DFT results

At the HSE06 on r²SCAN geometries level, an O atom (bonded to 2 In and 2 Zn; 3.03 Å from the defect) at interstitial H (charge -1; as a hydroxyl; nearest metals Zn at 2.3 Å, Zn at 2.3 Å, Zn at 2.5 Å, Zn at 2.5 Å and In at 2.6 Å) in amorphous indium-zinc oxide (1:5 In:Zn) (remark: such values missed their lab check; a learned potential made the glass; it may ionize in a larger cell; metals trap two of the electrons, and in HSE06 such forms are almost never as stable as charge +1; the sign means little, as η is near 1) shows a ¹⁷O quadrupolar coupling constant C_Q of -1.51 MHz. At the HSE06 on r²SCAN geometries level, an O atom (bonded to 4 Zn; 3.84 Å from the defect) at interstitial H (charge +1; as a hydroxyl; nearest metals Zn at 2.3 Å, Zn at 2.5 Å, Zn at 2.5 Å, Zn at 2.6 Å and Zn at 2.7 Å) in amorphous Ga-Zn oxide (Ga:Zn = 1:5) (remark: such values missed their lab check; a learned potential made the glass) shows a ¹⁷O quadrupolar coupling constant C_Q of -1.96 MHz. At the r²SCAN level, an O atom (bonded to 2 Ga and 2 Zn; 2.96 Å from the defect) at an O vacancy holding one H (charge +1; as H on metal; the missing O was bonded to 2 Ga and 1 Zn; nearest metals Ga at 1.8 Å, Zn at 2.0 Å, Ga at 3.1 Å, Ga at 3.5 Å and Zn at 3.6 Å) in amorphous Ga-Zn oxide (Ga:Zn = 1:1) (remark: such values missed their lab check; a learned potential made the glass) shows a ¹⁷O quadrupolar coupling constant C_Q of -4.01 MHz and an EFG asymmetry parameter η of 0.26. At the HSE06 on r²SCAN geometries level, an O atom (bonded to 3 In and 1 Ga; 3.87 Å from the defect) at an O vacancy (charge +2; the missing O was bonded to 2 In and 1 Ga; nearest metals Ga at 2.0 Å, In at 2.0 Å, In at 2.5 Å, In at 3.4 Å and In at 3.4 Å) in amorphous indium-gallium oxide (2:1 In:Ga) (remark: such values missed their lab check; a learned potential made the glass) shows a ¹⁷O quadrupolar coupling constant C_Q of -3.21 MHz. At the r²SCAN level, an O atom (bonded to 1 Ga and 2 Zn; 2.84 Å from the defect) at an O vacancy (charge +2; the missing O was bonded to 2 Ga and 1 Zn; nearest metals Zn at 2.2 Å, Ga at 2.9 Å, Ga at 3.4 Å, Ga at 3.4 Å and Zn at 3.4 Å) in amorphous gallium-zinc oxide (2:1 Ga:Zn) (remark: such values missed their lab check; a learned potential made the glass; includes a lasting rearrangement of the glass) shows a ¹⁷O quadrupolar coupling constant C_Q of 4.59 MHz and an EFG asymmetry parameter η of 0.39. According to HSE06 on r²SCAN geometries, an O atom (bonded to 2 In and 1 Ga; 2.82 Å from the defect) at an O vacancy holding one H (charge +1; as H on metal; the missing O was bonded to 2 In, 1 Ga and 1 Zn; nearest metals In at 2.0 Å, Zn at 2.1 Å, In at 2.4 Å, Ga at 3.0 Å and Ga at 3.3 Å) in a-In–Ga–Zn–O with cation ratio In:Ga:Zn = 1:3:2 (remark: such values missed their lab check; a learned potential made the glass) has a ¹⁷O quadrupolar coupling constant C_Q of 5.39 MHz. At the r²SCAN with semicore states level, an O atom (bonded to 3 Ga at 1.87 to 1.96 Å) in glassy Ga2O3 (defect-free, quenched sample 5) (remark: such values missed their lab check; a learned potential made the glass) shows a ¹⁷O quadrupolar coupling constant C_Q of 5.24 MHz. At the LAK on r²SCAN geometries level, an O atom (bonded to 3 In and 1 Zn; 3.95 Å from the defect) at an O vacancy (charge 0; the missing O was bonded to 3 In and 1 Zn; nearest metals In at 1.8 Å, Zn at 2.1 Å, In at 2.3 Å, In at 2.3 Å and Ga at 3.3 Å) in amorphous In-Ga-Zn oxide (In:Ga:Zn = 2:1:1) (remark: such values missed their lab check; a learned potential made the glass) shows a ¹⁷O quadrupolar coupling constant C_Q of -2.82 MHz. At the r²SCAN with semicore states level, an O atom (bonded to 2 In and 1 Ga at 1.87 to 2.12 Å) in amorphous indium-gallium oxide (1:1 In:Ga) (defect-free, quenched sample 5) (remark: such values missed their lab check; a learned potential made the glass) shows a ¹⁷O quadrupolar coupling constant C_Q of 6.09 MHz. At the HSE06 on r²SCAN geometries level, an O atom (of a hydroxyl; neighbours Ga at 1.83 Å (which has 4 O); H at 0.983 Å; 0.98 Å from the defect) at interstitial H (charge -1; as a hydroxyl; nearest metals Ga at 2.3 Å, Ga at 2.5 Å, Ga at 2.6 Å, Ga at 2.7 Å and Ga at 2.7 Å) in amorphous indium-gallium oxide (1:5 In:Ga) (remark: such values missed their lab check; a learned potential made the glass; metals trap two of the electrons, and in HSE06 such forms are almost never as stable as charge +1; includes a lasting rearrangement of the glass; the sign means little, as η is near 1) shows a ¹⁷O quadrupolar coupling constant C_Q of 5.74 MHz and an EFG asymmetry parameter η of 0.98. According to r²SCAN, an O atom (bonded to 4 In; to 3 In without the defect; 3.19 Å from the defect) at interstitial H (charge -1; as a hydroxyl; nearest metals In at 2.6 Å, In at 2.7 Å, In at 2.7 Å, In at 3.0 Å and In at 3.1 Å) in amorphous indium-zinc oxide (5:1 In:Zn) (remark: such values missed their lab check; a learned potential made the glass; it may ionize in a larger cell; metals trap two of the electrons, and in HSE06 such forms are almost never as stable as charge +1; includes a lasting rearrangement of the glass) has a ¹⁷O quadrupolar coupling constant C_Q of -1.53 MHz and an EFG asymmetry parameter η of 0.84. According to HSE06 on r²SCAN geometries, an O atom (bonded to 1 In, 1 Ga and 1 Zn; to 1 In, 1 Ga and 2 Zn without the defect; 2.23 Å from the defect) at an O vacancy with one H 3.2 Å away (charge -1; as H on metal; the missing O was bonded to 3 In and 1 Ga; the metals nearest to the vacant site are Zn at 1.4 Å, In at 1.8 Å, In at 2.3 Å, Ga at 3.0 Å and Ga at 3.5 Å) in reduced-density amorphous InGaZnO4 (ρ = 5.53 g cm⁻³) (remark: such values missed their lab check; a learned potential made the glass; metals trap two of the electrons, and in HSE06 such forms are almost never as stable as charge +1; includes a lasting rearrangement of the glass) has a ¹⁷O quadrupolar coupling constant C_Q of 5.89 MHz.